DFT results

| Compound | Symmetry | Method | Formation energy [eV/atom] |
|---|---|---|---|
| PbWTe3 | P-1, no. 2 | r2SCAN+rVV10 | -0.23 |
| NbKrF7 | P21/c | r2SCAN+rVV10 | -2.27 |
| Ca2MgV4Si8O22F2 | C2/m | r2SCAN+U | -3.06 |
| CoNiSi | Pmc21, no. 26 | r2SCAN | -0.41 |
| SrHf20Se12 | P21/m, no. 11 | r2SCAN | -1.03 |
| YbSbSe3 | P21/c | r2SCAN+D4 | -1.06 |
| La3NiAlO7 | P63, no. 173 | r2SCAN | -3.21 |
| MgScTi2CN3 | P4/mmm, no. 123 | r2SCAN | -1.45 |
| Zr4GaPb2N2 | P3m1, no. 156 | r2SCAN | -1.00 |
| KCuHfSe3 | P21/m, no. 11 | r2SCAN | -1.30 |
| Tm2ZrNi2 | C2/m, no. 12 | r2SCAN | -0.36 |
| Sc3Ge2Sb | Pmmn, no. 59 | r2SCAN+rVV10 | -0.94 |
| LiSrNd3TiO8 | Cm, no. 8 | r2SCAN | -3.35 |
| Mg5O4(OH)F | P-3m1 | r2SCAN+rVV10 | -2.89 |
| MgZr2Cu2 | P4/mbm, no. 127 | PBEsol | -0.13 |
| Ti11Mo10Al59 | C2/m, no. 12 | r2SCAN | -0.39 |